Computed values

formula & space group & case & functional & remark & result \\
\hline
HCOOH* → HCOO* + H* on Mo(110) precovered with 5.3 Cl/nm² & - & 1.12 nm² cell & optB88-vdW//rev-vdW-DF2 & the same calculation in rev-vdW-DF2 missed its lab check on clean surfaces' barriers; the barrier may be too high, as the path starts above the reactants' lowest state; the layer rearranges into a higher form than its reference, and a lower one may exist & TS energy shift, covered minus clean surface, gas-referenced 0.54 eV \\
aluminum nitride & - & substitutional sodium on the aluminum site (Na_{Al}), charge -2, atom: Al with 4 N at 1.80 to 1.92 Å, 3.1 Å from the defect & PBEsol ΔSCF on r2SCAN geometries & such values missed their lab check, which had only other elements & ΔE_B(Al 2p) relative to the perfect crystal -1.19 eV \\
clean amorphous HfO₂ surface & - & ligand transfer O* + SOCl2 → O-SOCl* + Cl*, which hands Cl to a top Hf atom (originally bonded to 5 O), 1.19 nm² cell & ωB97M-V//r2SCAN+rVV10 & not checked against measurements; one patch of a glass that a learned potential made & binding energy of the reactant on the surface before reaction (negative if bound) -0.94 eV; ΔE from the separated reactants to the product -3.86 eV \\
monoclinic IGZO & P2/m & aluminum-vacancy pair (Al_{Zn}–v_{In}), Ga and Zn ordered in rows, charge -1, spin 1/2, on the In site with 6 O at a mean 2.19 Å, about Cs symmetry, nucleus: Ga with 5 O at 1.85 to 2.16 Å, 4.63 Å from the atom with the most spin, mean of 2 alike & DD-PBE0 on HSE06 geometries & - & ⁶⁹Ga quadrupole coupling constant -16.5 MHz; ∫(ρ↑ − ρ↓) dV over the atom's Voronoi cell 0.000 electrons \\
Si(100)-(2×1), with one H on each dimer atom & - & reaction H2 → H* + H* (opening one of the surface's Si-Si bonds), 1.18 nm² cell, gas at 10 Pa & transition-state theory on r2SCAN+rVV10 & this method missed its lab check on barriers & k_B T² d ln k/dT for the reaction from the adsorbed state at 250 °C 2.50 eV; lg(A/s⁻¹) for the forward reaction of the adsorbed reactant, T = 250 °C 10.6; log10 of the rate constant from the adsorbed state in s⁻¹ at 250 °C -13.5; log10(k_rev/s⁻¹) at 250 °C -12.5; log10 of the fraction of impinging molecules that react at 250 °C -26.3 \\
gaseous BCl2(NCMe) & - & name: (acetonitrile)dichloroboron & ωB97M-V//ωB97X-D3(BJ) & not checked against measurements & electron affinity E(optimized neutral) − E(optimized anion) 1.58 eV \\
In₂O₃ in the amorphous phase & - & O atom (bonded to 4 In; 3.50 Å from the defect) at interstitial H (charge +1; as a hydroxyl; nearest metals In at 2.7 Å, In at 2.7 Å, In at 2.7 Å, In at 2.8 Å and In at 2.9 Å) & HSE06 on r2SCAN geometries & such values missed their lab check; a learned potential made the glass & C_Q(¹⁷O) 3.90 MHz \\
tetragonal (P42/nmc) HfO2 with Y on 12.5% of the cation sites and compensating vacancies on 3.12% of the O sites, with the dopants clustered on neighbouring sites & - & stress-free, Hf28Y4O62 cell & r2SCAN+rVV10 & - & effective coordination number of yttrium 6.9; mean bond distance of Y to its bonded neighbours 2.288 Å; effective coordination number of hafnium 6.7; mean bond distance of Hf to its bonded neighbours 2.141 Å; effective coordination number of oxygen 3.4; mean bond distance of O to its bonded neighbours 2.153 Å \\
Cl/Al(111) with 3.6 Cl atoms nm⁻² adsorbed on the originally clean surface & - & 0.83 nm² cell & r2SCAN+rVV10 & a rebuilt layer, which a real surface needn't reach & number of broken back bonds per cell 7 \\
quartz (silica) & P3₂21 & arsenic-fluorine pair (As_{Si}–F_{O}), charge +1, spin 1/2, about C1 symmetry, nucleus: Si with 4 O at 1.59 to 1.67 Å, 3.02 Å from the atom with the most spin & DD-PBE0 on HSE06 geometries & this charge is never the stable one; the isotropic part lacks core polarization & ²⁹Si Fermi contact term 5.95 MHz; b(²⁹Si) (A∥ = a + 2b) 0.29 MHz \\
surface obtained by adding 2.8 O atoms per nm² to the bare (100) face of TiN & - & recoil ejection of TiO from the surface, kick along the outward normal to the group TiO as a whole, which has 5 Ti-N bonds to the surface and whose Ti lies 1.65 Å below the highest atom, 0.71 nm² cell at 0 K, one trajectory after a recoil of 7.482 eV & r2SCAN molecular dynamics & - & backward pull on the TiO unit 12.71 fs into the trajectory 3.62 eV/Å; backward pull on the TiO unit 23.52 fs into the trajectory 4.15 eV/Å; backward pull on the TiO unit 39.5 fs into the trajectory 3.29 eV/Å; backward pull on the TiO unit 59.15 fs into the trajectory 1.95 eV/Å; backward pull on the TiO unit 90.02 fs into the trajectory 0.96 eV/Å; backward pull on the TiO unit 132.13 fs into the trajectory 0.47 eV/Å \\
wurtzite-type Al₀.₇₅Sc₀.₂₅N substituted with beryllium on 12.5% of the cation sites and compensating nitrogen vacancies on 4.17% of the nitrogen sites & - & stress-free, one quasi-random Al30Sc12Be6N46 cell, single domain & PBEsol & not checked against measurements & second-order elastic constant C11 274 GPa; second-order elastic constant C12 131 GPa; second-order elastic constant C13 117 GPa; second-order elastic constant C33 177 GPa; second-order elastic constant C44 89 GPa \\
gaseous TeF5⁻ & - & singlet, anion of: tellurium pentafluoride & ωB97X-D3(BJ) & - & zero-point energy 0.269 eV; lowest harmonic wavenumber ν̃_min 155 1/cm; harmonic wavenumber of the highest-frequency mode 654 1/cm \\
gallium nitride & - & gallium-on-nitrogen antisite (Ga_{N}), net spin 2 μB at charge 0 and 1 μB at charge -1 & r²SCAN & from an extrapolated curve; such barriers missed their lab check, and real ones can be far lower & classical hole capture barrier at charge -1 from the configuration coordinate diagram 1.33 eV \\
7.6×10²⁰ cm⁻³ Sb-doped SiC (polytype 3C, F-43m, Si-site dopant fraction 1.56%) & - & periodic array of neutral dopants, at the undoped r2SCAN lattice, no spin-orbit coupling & r²SCAN & the same calculation in HSE06 missed its lab check & rigid-band electron optical effective mass of the undoped host at equal carrier density 0.343 m0; unscreened plasmon energy of the undoped host at matched electron density in the rigid-band approximation (RBA) 1.74 eV \\
zinc-blende SiGe & - & boron-phosphorus pair (B_{Ge}–P_{Ge}), an ordered alloy, charge 0, atom: B with 4 Si at 2.08 to 2.11 Å, part of the defect & PBEsol ΔSCF on r2SCAN geometries & such values missed their lab check, which had only other elements; one k-point can split like atoms by about 0.3 eV & B 1s XPS chemical shift vs. B on the Ge site (q = -1) 0.32 eV \\
intermediate of the gas-phase oxidative addition Ru(cymene) + H2 → RuH2(cymene) & - & triplet, with both the old and the new bonds; cymene: p-cymene & ωB97X-D3(BJ) & - & net Hirshfeld charge on the first reactant moiety 0.03 e; total spin population on the atoms of the first reactant 1.89 \\
gaseous SiMe2(NEtMe) & - & name: (ethylmethylamido)dimethylsilicon & r2SCAN-D4//ωB97X-D3(BJ) & not checked against measurements & ionisation energy (vertical) 6.34 eV; adiabatic ionisation energy 5.46 eV; vertical electron affinity EA_v 0.07 eV; electron affinity E(optimized neutral) − E(optimized anion) 0.68 eV; first VDE of the corresponding monoanion 1.44 eV \\
fcc Rh(111) / D022 Al3Nb(112) junction & - & listed from the bottom up, matched at 13:3 surface cells, strained by up to 2.4%, each crystal's close-packed rows turned from the last one's by 21° & RPBE & the same calculation in r2SCAN missed its lab check; an idealized interface & W_adh, Al₃Nb on Rh 3.56 J m-2 \\
SiH(OSiH₃)(SiH₃)-SiH₃ (solvent: water) & - & before any attack on the bond shown by the dash & ωB97M-V/SMD//B3LYP-D4 & - & Si-Si WBO (bond to leaving group) 0.96; IAO charge on the central Si atom 0.69 e; intrinsic atomic orbital (IAO) charge of the departing silicon 0.36 e; HOMO eigenvalue -9.360 eV; E_LUMO (possibly a diffuse state) 0.817 eV \\
gas-phase reaction P(NEt2)3 + H2O → P(NEt2)2(OH) + HNEt2 & - & - & r2SCAN-D4//PBE0-D3(BJ) & not checked against measurements & enthalpy change of the reaction at 298 K -30.9 kJ mol⁻¹ \\
cubic copper & Fm3̄m & interstitial O paired with Mo substituting for Cu, 108-site supercell, 4.12 Å apart, sharing 1 host neighbour, O beside 6 Cu & r²SCAN & - & shortest O-Cu interatomic distance 1.94 Å \\
the gas-phase dissociative electron attachment e⁻ + GeMe(SiH3) → GeMe⁻ + SiH3 & - & - & ωB97M-V//ωB97X-D3(BJ) & not checked against measurements & 0 K thermochemical limit for the reaction 1.69 eV \\
polar orthorhombic (Pca21) ZrO2 with Ca on 3.12% of the cation sites and compensating vacancies on 1.56% of the O sites & - & (111) film at +2% biaxial strain, one quasi-random Zr31CaO63 cell, uniform polarization reversal through the tetragonal structure & r2SCAN+rVV10 & - & average displacement of the anions with respect to the cations 0.473 Å; path-averaged dynamical charge of the anion -1.97 e \\
gas-phase reaction TeH(tBu) → Te + isobutane & - & - & r2SCAN-D4//PBE0-D3(BJ) & not checked against measurements; the products need a change of spin & single-step barrier height in enthalpy at 298 K 152.2 kJ mol⁻¹ \\
monoclinic ZrO2 & P21/c & Nb on Zr's site & DD-RSH-CAM & this method missed its lab check on levels & emission bandwidth at room temperature for hole capture by a center of charge 0 0.70 eV \\
hexagonal ruthenium & P6₃/mmc & freestanding 0.64-nm-thick (0001)-oriented thin film, 3 atomic layers, with 7.9 H atoms/nm² adsorbed in an ordered layer on the top face, 300 K, current along [1-100] & r²SCAN & not checked against measurements & ballistic conductance per unit width at E − E_F = -0.2 eV 11.6 G₀/nm; ballistic conductance per unit width at E − E_F = -0.1 eV 12.0 G₀/nm; ballistic conductance per unit width at E − E_F = +0.1 eV 12.5 G₀/nm; ballistic conductance per unit width at E − E_F = +0.2 eV 12.6 G₀/nm \\
gallium zinc oxide (amorphous, 2 Ga per 1 Zn) & - & O atom (bonded to 3 Ga; 3.30 Å from the defect) at an O vacancy (charge 0; the missing O was bonded to 3 Ga; nearest metals Ga at 1.4 Å, Ga at 1.6 Å, Ga at 2.3 Å, Zn at 3.2 Å and Ga at 3.3 Å) & r²SCAN & not checked against measurements; a learned potential made the glass; with the core hole its sign may differ & initial-state contribution to the O 1s binding energy shift from the average over O atoms in the defect-free film -0.01 eV; initial-state chemical shift of the O 1s XPS binding energy from the same atom's defect-free value 0.22 eV \\
3C-SiC & F-43m & Sn on C's site & r²SCAN & this charge state isn't settled & d_min(Sn–Si), q = +3 2.37 Å; displacement of Sn from the lattice site in charge state +3 0.01 Å; d_min(Sn–Si), q = +2 2.32 Å; displacement of Sn from the lattice site in charge state +2 0.03 Å \\
zinc-blende InAs & F-43m & P on In's site, charge +2, no free-carrier scattering, 1e20 defects/cm³ & PBEsol (partly with r2SCAN force constants) + T-matrix and Boltzmann transport & the same calculation in r2SCAN missed its lab check on dopants that give free carriers; the defect's scattering is probably a little low; the host's gap nearly or wholly closes in this functional & lattice thermal conductivity at room temperature with a boundary scattering length of 20 nm 2.49 W/m·K; lattice thermal conductivity at room temperature with a boundary scattering length of 100 nm 4.79 W/m·K; lattice thermal conductivity at room temperature with a boundary scattering length of 1000 nm 9.10 W/m·K \\
the gas-phase dissociative electron attachment e⁻ + CH2=CF → CH2C + F⁻ & - & parent molecule: 1-fluorovinyl radical & CCSD(T)//ωB97X-D3(BJ) & not checked against measurements & 0 K thermochemical limit for the reaction 0.49 eV \\
amorphous WO3 with 4.1 OH per nm² (a model of tungsten's native oxide) & - & bis(cyclopentadienyl)ruthenium adsorbed, 1.46 nm² cell & transition-state theory on rev-vdW-DF2//r2SCAN+rVV10 & not checked against measurements; one patch of a glass that a learned potential made & Arrhenius activation energy of molecular desorption at 250 °C 0.74 eV; decadic logarithm of the molecular desorption rate constant in s⁻¹ at 150 °C 8.0; decadic logarithm of the molecular desorption rate constant in s⁻¹ at 250 °C 9.7; decadic logarithm of the molecular desorption rate constant in s⁻¹ at 350 °C 10.9; decadic logarithm of the molecular desorption rate constant in s⁻¹ at 450 °C 11.7 \\